bcc W(110) on CoGa(110)
functional: r2SCAN+rVV10
work of separation per unit area: 4.83 J m-2
shortest interatomic distance across the interface: 2.55 Å
interfacial contact potential: -0.257 eV

CaO(100) on GaGeTe(0001)
functional: r2SCAN+rVV10 with HSE06 band edges
valence band offset Ev(CaO) − Ev(GaGeTe): -0.846 eV
conduction band offset Ec(CaO) − Ec(GaGeTe): 3.66 eV

P4/nmm HfSiS(001) on I-42d ZnGeAs2(100)
functional: r2SCAN+rVV10 with HSE06 band edges
remark: this method failed a lab check: a barrier's change between two metals on one substrate
φBn: 0.753 eV
φBp: 0.269 eV

KF(100) on SnS2(0001)
functional: r2SCAN+rVV10 with HSE06 band edges
valence band offset Ev(KF) − Ev(SnS2): -0.548 eV
conduction band offset Ec(KF) − Ec(SnS2): 5.57 eV

K0.5Ag0.5NbO3–CaSnO3 heterointerface (substrate: SrTiO3(001))
functional: a dielectric-dependent hybrid+SOC
remark: this method failed a lab check: barrier for electrons
conduction band offset Ec(CaSnO3) − Ec(K0.5Ag0.5NbO3): 1.37 eV

CaF2(110) on Ba2TiO4(10-1)
functional: r2SCAN+rVV10
work of separation per unit area: 0.994 J m-2
shortest interatomic distance across the interface: 2.23 Å
dipole-induced potential shift at the interface: -0.292 eV

monolayer MoSSe (S side down) on TiN(100)
functional: r2SCAN+rVV10
unrelaxed work of separation W_sep: 0.789 J m-2
interlayer distance: 2.89 Å
contact work function: 2.87 eV
E_vac(with sheet) − E_vac(without sheet): 0.975 eV

SnS2(0001) on TaBO4(100)
functional: r2SCAN+rVV10
work of separation per unit area: 0.317 J m-2
shortest interatomic distance across the interface: 3.08 Å
dipole-induced potential shift at the interface: -0.0207 eV